Simulation summary

Calculations on ScAlN2 (Pmn21) with HSE03 yield a calculated band gap of 2.20 eV.

With PBE+D3(BJ), we obtain for a (111) film of SrBi3 (about 12 Å thick, with Tl for the outermost Bi) (remark: doubtful) a density of states within about 0.2 eV of the Fermi level of 0.367 states/eV per atom.

With r²SCAN+D4, we obtain for the (110) surface of NaBi (P4/mmm) (19.2 Å film) (remark: doubtful: it includes the strain energy of another functional's geometry) a surface energy of 0.34 J/m².

Calculations on a neutral gold vacancy (V_{Au}) in AuSb₂GaTe₅ (P3m1) (vs. pure elements, 36 atoms/cell) with DFT (PBE) (remark: doubtful: it includes the strain energy of another functional's geometry) yield a defect formation energy of 0.31 eV.

With PET-MAD-S 1.6 (machine-learned potential), we obtain for Hf₂CN (P4/mmm) a shear modulus (Hill average) of 166.9 GPa, a Young's modulus (Hill average) of 401.0 GPa, an energy of mixing from HfN and HfC in the Fm-3m structure of -67.58 meV/atom, a Poisson's ratio (Hill average) of 0.201, a longitudinal speed of sound in a polycrystal of 5.817 km/s and a transverse speed of sound in a polycrystal of 3.558 km/s.

With DFT (PBE), we obtain for an isolated sheet of Sn₂Si₂S₂Te₅Se (remark: doubtful: it includes the strain energy of another functional's geometry) an energy of formation of -0.09 eV per atom.

Calculations on Ga₂Al₃As₃Sb₂(010) surface (Cm) (film 6.3 angstroms in thickness) with DFT (PBE) yield a surface energy of 0.59 J/m².

Calculations on Cu₂TlSe₂ (copper thallium selenide) (I4/mmm) with PET-MAD-S 1.6 (machine-learned potential) yield a volume of 21.2 Å³ per atom.

Calculations on t-zirconium(IV) oxide with r2SCAN meta-GGA yield an energy of formation of -3.72 eV per atom. In the lab, ZrO2 (phase not stated) shows a formation enthalpy of -1080 kJ/mol, or -3.731 eV/atom (298 K).

With DFT-LDA, we obtain for zirconium incorporated on the titanium sublattice (Zr_{Ti}) (site 3 of 3) in Ti-Nb-Al compound Ti₄Nb₃Al₉ (P4/mmm) (1/8 substitution) a density of states within about 0.4 eV of the Fermi level of 0.645 states/eV per atom.

Calculations on the (11-20) surface of nickeline (NiAs) (P63/mmc) (3.6 Å film) with DFT (PBE) yield a work function of 4.62 eV.

With PBE+D3(BJ), we obtain for In₃Sb₃SeTe₄S₄ (Cm) a density of 5.908 g/cm³, a mean distance to the nearest neighbour of 2.744 Å, a lattice constant a of 20.84 Å, a lattice constant b of 4.035 Å, a lattice constant c of 10.79 Å and a β of the conventional cell of 117.9 °.

With DFT (PBEsol), we obtain for the (010) facet of Mn₂GaB (manganese gallium boride) (Pmn2₁) (film 6.5 angstroms in thickness) a work function of 4.51 eV.

With r2SCAN meta-GGA, we obtain for antimony incorporated on the iron sublattice (Sb_{Fe}) in CdI2-type iron dibromide (P3̄m1) (x_Sb = 25%) a density of states within about 0.4 eV of the Fermi level of 0.315 states/eV per atom, a spin polarisation near the Fermi level of -97.63 %, a net spin moment of the cell of 11 μB and a largest spin moment on one atom of 3.267 μB.

With DFT (PBEsol), we obtain for copper incorporated on the zinc sublattice (Cu_{Zn}) in ilmenite-type zinc tin trioxide (R3̄) (1/8 substitution) a substitution energy of 2.46 eV.

With PBE+D3(BJ), we obtain for ordered K₄Sb₀.₅P₂.₅ (Amm2) a volume of 30.4 Å³ per atom.